Simulation summary

hydroxylated monoclinic ZrO2(-111), with 4.5 bridging OH per nm², reaction MoCl5 → MoCl4* + Cl*, 1.33 nm² cell, gas at 10 Pa; transition-state theory on r²SCAN+rVV10 (remark: this method missed its lab check on sticking probabilities; an unconfirmed saddle; includes a rearrangement of the surface; other bonds change too; the saddle may be that of another motion; with estimated vibrations); Arrhenius activation energy of the reaction from the adsorbed state at 250 °C: 0.41 eV; log10(ν / s⁻¹) of the reaction out of the adsorbed state at 250 °C: 12.9; log10 of the forward rate constant from the adsorbed state (s⁻¹) at 250 °C: 8.9; log10 of the gross forward rate per site in s⁻¹ at 250 °C, not corrected for the reverse reaction: 4.1
amorphous Al2O3 with 7.2 OH per nm², reaction [C4H12NSi]* + Mo(C6H6)2 → [C4H12NSi]Mo(C6H6)* + C6H6 at a full inhibitor layer of bis(dimethylamino)dimethylsilane (bound by SiMe2(NMe2)2 + H* → SiC4H12N* + C2H7N; 1.8 per nm²), 1.11 nm² cell, gas at 10 Pa; transition-state theory on r²SCAN+rVV10 (remark: not checked against measurements; from a constrained structure, not a true saddle; one patch of a glass that a learned potential made; the slab has a lower form; the true top may be higher; with estimated vibrations); Arrhenius activation energy of the reaction from the adsorbed state at 250 °C: 2.36 eV; log10(ν / s⁻¹) of the reaction out of the adsorbed state at 250 °C: 13.5; log10 of the forward rate constant from the adsorbed state (s⁻¹) at 250 °C: -9.2
bare Ru(0001), reaction CCTBA → C12H9Co2O6* + H* (by C-H scission; CCTBA = dicobalt hexacarbonyl tert-butylacetylene), 1.01 nm² cell, gas at 10 Pa; transition-state theory on r²SCAN+rVV10 (remark: this method missed its lab check on sticking probabilities; the adsorbed molecule has a nearly broken bond); Arrhenius activation energy of the reaction from the adsorbed state at 250 °C: 0.17 eV; log10(ν / s⁻¹) of the reaction out of the adsorbed state at 250 °C: 13.6; log10 of the forward rate constant from the adsorbed state (s⁻¹) at 250 °C: 12.0
a-Ta2O5 with a surface OH coverage of 4.7 per nm², reaction O-H* + MoO2Cl2 → O-MoO2Cl* + HCl at a full inhibitor layer of bis(dimethylamino)dimethylsilane (bound by SiMe2(NMe2)2 + H* → SiC4H12N* + C2H7N; 3.1 per nm²), less one molecule per cell,, 1.27 nm² supercell, gas pressure 10 Pa; transition-state theory on HSE06-D3(BJ)//r²SCAN+rVV10 (remark: not checked against measurements; one patch of a glass that a learned potential made; the slab has a lower form; with estimated vibrations); Arrhenius activation energy of the reaction from the adsorbed state at 400 °C: 0.20 eV; log10 of the forward rate constant from the adsorbed state (s⁻¹) at 400 °C: 10.3; common logarithm of the rate coefficient for the reverse process (per second) at 400 °C: 10.0; lg of the reactive collision probability at the surface at 400 °C: -2.9
a-MoO3 with 4.1 OH/nm² (Mo native oxide model), reaction Si(nPr)(OMe)3 → Si(nPr)(OMe)2* + OMe* (Si(nPr)(OMe)3 = trimethoxy(propyl)silane), 1.46 nm² supercell, gas pressure 10 Pa; transition-state theory on HSE06-D3(BJ)//r²SCAN+rVV10 (remark: r2SCAN+rVV10 missed its lab check on sticking probabilities; from a constrained structure, not a true saddle; one patch of a glass that a learned potential made; with estimated vibrations); Arrhenius activation energy of the reaction from the adsorbed state at 250 °C: 0.97 eV; log10 of the forward rate constant from the adsorbed state (s⁻¹) at 250 °C: 2.5; common logarithm of the rate coefficient for the reverse process (per second) at 250 °C: 0.3; log10 of the gross forward rate per site in s⁻¹ at 250 °C, not corrected for the reverse reaction: -3.3
amorphous Si3N4 with 4.3×10¹⁴ cm⁻² NH2 and 4.3×10¹⁴ cm⁻² NH, reaction N-H* + HfCl4 → N-HfCl3* + HCl at a full inhibitor layer of hexafluoroacetylacetone (enol) (bound by Hhfac + NH2* → C5HO2F6* + NH3; 1.7 per nm²), less one molecule per cell,, 1.16 nm² supercell, gas pressure 10 Pa; transition-state theory on rev-vdW-DF2//r²SCAN+rVV10 (remark: not checked against measurements; an unconfirmed saddle; its edge-sharing tetrahedra may be unusually reactive; one patch of a glass that a learned potential made; the slab has a lower form; with estimated vibrations); Arrhenius activation energy of the reaction from the adsorbed state at 250 °C: 1.27 eV; log10 of the forward rate constant from the adsorbed state (s⁻¹) at 250 °C: 0.9; lg of the reactive collision probability at the surface at 250 °C: -2.3
pristine Cu(111), reaction C2H3O2* + NH3 → AcOH + NH2* at a full inhibitor layer of acetic acid (bound by AcOH → C2H3O2* + ½ H2; 6.7 per nm²), 1.48 nm² supercell, gas pressure 10 Pa; transition-state theory on r²SCAN+rVV10 (remark: this method missed its lab check on layers' densities and losses; includes a rearrangement of the surface; other bonds change too); Arrhenius activation energy of the reaction from the adsorbed state at 250 °C: 0.69 eV; log10(ν / s⁻¹) of the reaction out of the adsorbed state at 250 °C: 12.7; log10 of the forward rate constant from the adsorbed state (s⁻¹) at 250 °C: 6.0
pristine W(110), reaction Hf(NMe2)4 → C8H23HfN4* + H* (by C-H scission; Hf(NMe2)4 = tetrakis(dimethylamido)hafnium) at a full inhibitor layer of acetic acid (bound by AcOH → C2H3O2* + ½ H2; 7.4 per nm²), 1.48 nm² supercell, gas pressure 10 Pa; transition-state theory on r²SCAN+rVV10 (remark: not checked against measurements; the inhibitors move aside, over an unknown barrier; with estimated vibrations); Arrhenius activation energy of the reaction from the adsorbed state at 250 °C: 2.44 eV; log10(ν / s⁻¹) of the reaction out of the adsorbed state at 250 °C: 8.5; log10 of the forward rate constant from the adsorbed state (s⁻¹) at 250 °C: -15.0; common logarithm of the rate coefficient for the reverse process (per second) at 250 °C: 1.7; lg of the reactive collision probability at the surface at 250 °C: -29.3